DFT results

With hybrid DFT (HSE06), we obtain for the (110) surface of Ga2PSb (I-42d) (8.2 Å film) an ionisation energy of 5.32 eV.
Calculations on Al2Te3 (010) (Cc, no. 9) (film thickness 6.3 Å) with MGGAC yield an ionisation energy of 5.82 eV.